Simulation summary

* hydroxylated hexagonal La2O3(0001) with a surface OH concentration of 10.0 × 10¹⁴ cm⁻², O atom (in C3H7AlO; bonded to C and Al) of the adsorbed product of the step O-H* + O-AlMe(OiPr)* → (O)2Al(OiPr)* + CH4 (earlier: AlMe2(OiPr) monomer binds at O-H and loses Me as CH4), surface coverage 0.83 nm⁻²: r2SCAN ΔSCF on r2SCAN+rVV10 geometries (remark: its lab check passed, but had no case like this; one of several forms of this termination; the surface is metastable, as it has a lower form; the substrate's O line converged slowly; the product may have lower forms; a little less sure, as it converged slowly) O 1s chemical shift referenced to the substrate's own O 1s line 2.90 eV, final-state contribution to the O 1s core-level shift relative to the substrate peak 1.67 eV
* gas-phase reaction HfH3F + H2 → HfH4 + HF: r2SCAN-D4//ωB97X-D3(BJ) (remark: the same calculation in ωB97M-V missed its lab check on transition metals' reaction enthalpies) Δ_rH(298 K) 254.8 kJ mol⁻¹
* α-quartz SiO2(10-10) with 7.6 vicinal silanols per nm², ordered monolayer of the aminosilane C8H21NSi (O-H* + R-SiMe2(NMe2) → O-SiMe2R* + HNMe2, R = butyl), coverage 2.55 molecules nm⁻², 2 per surface cell: r2SCAN+rVV10 on rev-vdW-DF2 geometries (remark: not checked against measurements) energy of reaction per attached molecule starting from the unfunctionalised substrate and the gas (negative if downhill) -1.00 eV
* β-Si3N4(0001) with 6.0 OH and 6.0 NH per nm², N atom (in C12H33HfN4; bonded to 2 C and Hf; one of 3 alike) of reacted Hf(NEtMe)4 (turned into C12H33HfN4 (with H from the slab, on O)), coverage 0.67 per nm²: PBEsol ΔSCF on r2SCAN+rVV10 geometries (remark: its lab check passed, but had no case like this; the surface is metastable, as it has a lower form; other products may be lower) BE(N 1s) relative to E_vac of the surface prior to adsorption (single-line experimental calibration) 403.29 eV, N 1s chemical shift referenced to the substrate's own N 1s line 0.38 eV
* the reactant complex of the gas-phase protolysis Al(CH3)2Cl + CH3C(O)OH → Al(CH3C(O)O)(CH3)Cl + CH4, singlet: ωB97X-D3(BJ) H–C distance (bond formed in the reaction) 4.12 Å, H-C Mayer bond order (bond formed by the reaction) 0.00
* Nb_4 on hydroxylated monoclinic HfO2(-111), terminal OH density 2.3 nm⁻², bridging OH density 2.3 nm⁻², lowest total energy among the structures sampled, no cluster-surface reaction: HSE06+D3(BJ)//r2SCAN+rVV10 (remark: the same calculation in r2SCAN+rVV10 missed its lab check; rests on an intact structure that is metastable against reacting with the surface) −E_form per atom of the adsorbed cluster, relative to isolated adatoms (positive = stable) 1.59 eV, average energy per atom needed to remove all atoms of the cluster from the surface to vacuum as free atoms 4.38 eV, ΔE of fission into supported clusters of size 2 and 2 2.49 eV
* ferroelectric orthorhombic (Pca2_1) Hf0.5Zr0.5O2(111) sandwiched between short-circuited Pt(111) electrodes, 6 cation planes thick, ordered alloy, fcc Pt strained to fit the film, abrupt single-domain model, polarization counted from cubic fluorite, with Al in place of all the outermost cations and 1/2 O removed for each outermost cation at its top interface, polarized away from the top interface, at the interface that the polarization points toward: r2SCAN+rVV10 (remark: not checked against measurements; an electrode reconstructed) density of atomic contacts across the interface between film-side Zr and electrode-side Pt 15.5 per nm², shortest Zr(film)–Pt(electrode) distance 2.86 Å, average contact length d_avg from zirconium in the film to platinum in the electrode 3.32 Å
* clean Cu(111), surface Cu atom (bonded to 9 Cu, and to Cl of the adsorbate; level with the adsorbate-free surface's top heavy atom; one of 8 alike) beside the adsorbed product of the step MoCl4* → MoCl3* + Cl* (earlier: MoCl5 dissociates at its bond to Cl), surface coverage 1.14 nm⁻²: RPBE ΔSCF on r2SCAN+rVV10 geometries (remark: its lab check passed, but had no case like this; the product may have lower forms) BE(Cu 2p3/2) relative to the Fermi edge with single-line experimental calibration 932.61 eV, Cu 2p3/2 chemical shift referenced to the substrate's own Cu 2p3/2 line -0.20 eV
* an S vacancy with added F near the interface of amorphous HfO2 on monolayer MoS2, 1.5 Å into the monolayer MoS2 from interface 1: TASK (remark: one site in one model; one charge is only metastable; the same calculation in HSE06 missed its lab check) CTL (0/-1) referenced to the VBM of single-layer MoS2 2.02 eV, CTL (-1/-2) referenced to the VBM of single-layer MoS2 2.45 eV
* amorphous mixed oxide of indium, gallium and zinc in the atomic proportions 2:1:1, O atom (bonded to 1 In, 1 Ga and 2 Zn; 2.40 Å from the defect) at an O vacancy holding one H (charge -1; as H on metal; the missing O was bonded to 1 In, 1 Ga and 1 Zn; nearest metals Ga at 1.5 Å, In at 1.9 Å, Zn at 2.4 Å, Ga at 3.4 Å and Ga at 3.6 Å): DFT-r2SCAN (remark: not checked against measurements; a learned potential made the glass; it may ionize in a larger cell; metals trap two of the electrons, and in HSE06 such forms are almost never as stable as charge +1; without the cell's charged background, about 0.2 eV higher per unit of positive charge; with the core hole its sign may differ) initial-state chemical shift of the O 1s binding energy from its mean in the defect-free film -0.33 eV, O 1s binding energy shift in the initial-state approximation, relative to the same atom without the defect -0.24 eV
* amorphous indium-zinc oxide (5:1 In:Zn), O atom (neighbours In at 2.07 Å (which has 5 O), In at 2.07 Å (6 O), In at 2.26 Å (6 O), In at 2.48 Å (6 O); 2.74 Å from the defect) at an O vacancy (charge +2; the missing O was bonded to 1 In and 2 Zn; nearest metals In at 2.2 Å, Zn at 2.3 Å, Zn at 2.5 Å, In at 3.2 Å and In at 3.7 Å): r2SCAN ΔSCF (remark: not checked against measurements; a learned potential made the glass; without the cell's charged background, about 0.2 eV higher per unit of positive charge) O 1s chemical shift in binding energy, referenced to the average of all O sites in the defect-free film 0.26 eV
* ligand redistribution TiHCl3(g) + AlH3(g) → TiH2Cl2(g) + AlH2Cl(g): collision-limit rate theory on CCSD(T)//ωB97X-D3(BJ) (remark: not checked against measurements; no saddle was found, and the real rate may be far lower) log10 of an upper limit on the rate constant (cm³ molecule⁻¹ s⁻¹) at 100 °C in the high-pressure limit -13.8, log10 of an upper limit on the rate constant (cm³ molecule⁻¹ s⁻¹) at 200 °C in the high-pressure limit -12.6, log10 of an upper limit on the rate constant (cm³ molecule⁻¹ s⁻¹) at 300 °C in the high-pressure limit -11.8, log10 of an upper limit on the rate constant (cm³ molecule⁻¹ s⁻¹) at 400 °C in the high-pressure limit -11.2